DFT results

Sr3MnAsF5 (space group R3m) by r²SCAN -> ΔH_f -3.33 eV atom⁻¹